Computed values

Q: What does PBE0-D3(BJ)/SMD//B3LYP-D4 give for Si–C acid hydrolysis by H3O⁺(aq) in SiC or SiCO modeled as a Si(CH2SiH3)2F-CH2SiH3 cluster (with 3 extra water molecules treated explicitly, 1 mol L⁻¹ etchant, direct pathway involving no adduct) (remark: this method missed its lab check; no saddle was found, so a constrained structure stands in for it; probably too high, as the hydronium must stay beside the bond)?
A: The Gibbs energy of the second transition state relative to the separated reactants (Si-O forms, Si-C breaks and H transfer, 25 °C) is 167.5 kJ/mol.

Q: What does LC-ωPBE-D3(BJ)/SMD//B3LYP-D4 give for the aqueous cleavage of the Si-O bond of Si(OH)2F-OSi(OH)3 (a cluster model of SiO2) by HF with HCl (3 further explicit waters, etchant at 1 mol/L, its parts already together, associative path) (remark: this method missed its lab check; in ωB97M-V/SMD it lies below a neighboring minimum, so is no barrier from that side)?
A: The G(TS2) − G(separated reactants) for H transfer at 25 °C is 22.8 kJ/mol.

Q: What does r²SCAN-D4/SMD//B3LYP-D4 give for the aqueous oxidation of the Ga-P bond of GaCl2(H2O)-PH2 (a cluster model of GaP) by H2O2 (3 further explicit waters, etchant at 1 mol/L, multistep oxidation) (remark: this method missed its lab check; in ωB97M-V/SMD it lies below a neighboring minimum, so is no barrier from that side; includes the metal's uptake of water; the metal may hold too few waters)?
A: The G(TS2) − G(separated reactants) for H transfer at 25 °C is -334.5 kJ/mol.

Q: What does r²SCAN-D4/SMD//B3LYP-D4 give for the reaction of H3PO4 with NbO(OH)2–ONbO(OH)2 (model compound for Nb2O5) that cleaves the Nb–O linkage in aqueous solution (with 3 extra explicit water molecules and 1 M etchant, route where the new group first attaches to the metal) (remark: this method missed its lab check; in ωB97M-V/SMD it lies below a neighboring minimum, so is no barrier from that side; includes the metal's uptake of water; the metal may hold too few waters; forms with a further bridge, which can be much lower, were left out)?
A: The G(TS2) − G(separated reactants) for H transfer at 25 °C is -20.6 kJ/mol and the free energy of the Nb–O bond-breaking transition state TS4 relative to the isolated reactants at 25 °C is -13.7 kJ/mol.

Task: estimate the ωB97M-V/C-PCM//B3LYP-D4 result for acid hydrolysis of the Al–As bond in the AlAs cluster model AlCl2(H2O)-AsH2 by aqueous H3O⁺ (3 more waters included explicitly, 1 mol dm⁻³ etchant, proceeds by hydrolysis) (remark: this method missed its lab check; in ωB97M-V/SMD it lies below a neighboring minimum, so is no barrier from that side; includes the metal's uptake of water; the metal may hold too few waters).
Answer: Gibbs free energy of TS2 (Al–As bond cleavage) relative to the separated reactants at 25 °C -65.3 kJ/mol

Task: estimate the LC-ωPBE-D3(BJ)/SMD//B3LYP-D4 result for the aqueous cleavage of the Si-O bond of Si(OH)2-O in the ring Si(OH)2O(SiH2O)4 (a cluster model of SiO2) by water (helped by H3PO4) (associative attack at 1 molar etchant, with 3 more water molecules included explicitly) (remark: this method missed its lab check; in ωB97M-V/SMD it lies below a neighboring minimum, so is no barrier from that side).
Answer: G(TS2) − G(separated reactants) for H transfer at 25 °C 79.0 kJ/mol

Q: What does PBE0-D3(BJ)/SMD//B3LYP-D4 give for the aqueous cleavage of the Si-Ge bond of SiH2F-GeH3 (a cluster model of SiGe) by F⁻ (3 further explicit waters, etchant at 1 mol/L, associative path) (remark: this method missed its lab check; in ωB97M-V/SMD it lies below a neighboring minimum, so is no barrier from that side)?
A: The G(TS2) − ΣG(isolated reactants) for the Si–O bond-forming step at 25 °C is 47.6 kJ/mol.

Task: estimate the ωB97M-V/C-PCM//B3LYP-D4 result for the aqueous cleavage of the Si-O bond of Si(CH=CH2)(OH)2-OSiH3 (a cluster model of a low-k film or a silane's monolayer) by acid hydrolysis with H3O⁺ (associative attack at 1 molar etchant, with 3 more water molecules included explicitly) (remark: this method missed its lab check; a structure keeps a stray imaginary mode; probably too high, as the hydronium must stay beside the bond).
Answer: ΔG(TS2, Si–O cleavage + H transfer) vs. separated reactants at 25 °C 87.4 kJ/mol

Q: What does ωB97M-V/SMD//B3LYP-D4 give for Si-H bond oxidation by aqueous HO2⁻ (SiGe cluster model SiH2(GeH3)-H) (1 M etchant, +3 explicit H2O, multi-step oxidation) (remark: this method missed its lab check; probably too high, as this functional overestimates saddles with a long O-O bond)?
A: The Gibbs free energy of TS2 (H–O formation, Si–H and O–O cleavage, H transfer) relative to the separated reactants at 25 °C is 85.1 kJ/mol.

Q: What does ωB97M-V/SMD//B3LYP-D4 give for the aqueous oxidation of the Si-C bond of Si(OSiH3)3-CH3 (a cluster model of a low-k organosilicate) by peracetic acid (3 further explicit waters, etchant at 1 mol/L, multistep oxidation) (remark: this method missed its lab check; probably too high, as this functional overestimates saddles with a long O-O bond)?
A: The Gibbs energy of the second transition state relative to the separated reactants (C-O forms, Si-C breaks, O-O breaks and H transfer, 25 °C) is 169.8 kJ/mol.

Q: What does r²SCAN-D4/SMD//B3LYP-D4 give for OH⁻ attack on the germanium model cluster GeH(GeH3)F-H in water with cleavage of the Ge–H bond (associative attack at 1 molar etchant, with 3 more water molecules included explicitly) (remark: this method missed its lab check; no saddle was found, so a constrained structure stands in for it)?
A: The Gibbs free energy of TS2 (Ge–H bond cleavage) relative to the separated reactants at 25 °C is 87.7 kJ/mol.

Q: What does PBE0-D3(BJ)/SMD//B3LYP-D4 give for the aqueous cleavage of the Sn-O bond of Sn(OH)3-OGa(OH)2(H2O) (a cluster model of an oxide of In, Ga, Zn or Sn, such as IGZO or ITO) by HF with H3O⁺ (3 further explicit waters, etchant at 1 mol/L, its parts already together, a path on which the metal first binds the new group) (remark: this method missed its lab check; in ωB97M-V/SMD it lies below a neighboring minimum, so is no barrier from that side; includes the metal's uptake of water; the metal may hold too few waters; forms with a further bridge, which can be much lower, were left out)?
A: The relative Gibbs energy of TS2 (2 H transfers, 25 °C, separated reactants = 0) is -64.1 kJ/mol.

Q: What does r²SCAN-D4/SMD//B3LYP-D4 give for water-induced Si–H scission in SiH2F-H under aqueous conditions (3 additional explicit water molecules, pure water, associative mechanism) (remark: this method missed its lab check; in ωB97M-V/SMD it lies below a neighboring minimum, so is no barrier from that side)?
A: The relative Gibbs energy of TS2 (2 H transfers, 25 °C, separated reactants = 0) is 45.6 kJ/mol.

Q: What does DLPNO-CCSD(T)/CBS//B3LYP-D4 plus ωB97M-V/SMD solvation give for the aqueous cleavage of the Si-Sb bond of SiH2(OH)-SbH2 (a cluster model of antimony-doped silicon) by HF (3 further explicit waters, etchant at 1 mol/L, associative path) (remark: this method missed its lab check; in ωB97M-V/SMD it lies below a neighboring minimum, so is no barrier from that side)?
A: The Gibbs free energy of TS2 (Si–Sb bond cleavage) relative to the separated reactants at 25 °C is 45.9 kJ/mol and the Gibbs free energy of TS3 (H transfer) relative to the separated reactants at 25 °C is 32.9 kJ/mol.

Q: What does ωB97M-V/C-PCM//B3LYP-D4 give for the aqueous cleavage of the Ge-Ge bond of Ge(GeH3)(OH)2-GeH3 (a cluster model of germanium) by HCl (3 further explicit waters, etchant at 1 mol/L, its parts already together, direct path with no adduct) (remark: this method missed its lab check; in ωB97M-V/SMD it lies below a neighboring minimum, so is no barrier from that side)?
A: The relative Gibbs energy of TS2 (2 H transfers, 25 °C, separated reactants = 0) is 120.8 kJ/mol.

Q: What does DLPNO-CCSD(T)/CBS//B3LYP-D4 plus ωB97M-V/SMD solvation give for the wet-etch step in which aqueous F⁻ breaks the Si-Ge bond of the SiGe cluster model SiH2(GeH3)-GeH3 (associative attack at 1 molar etchant, with 3 more water molecules included explicitly) (remark: this method missed its lab check; no saddle was found, so a constrained structure stands in for it)?
A: The Gibbs free energy of TS2 (Si–Ge bond cleavage) relative to the separated reactants at 25 °C is 76.9 kJ/mol and the ΔG(isolated reactants → TS3) at 25 °C with the Si-O bond forming in TS3 is 77.8 kJ/mol.